First-principles data

Crystal & Space group & Functional & Magnetization M [Bohr magnetons per atom] \\
\hline
PbRbBr3 & Pnma, No. 62 & r²SCAN+rVV10 & 0.00 \\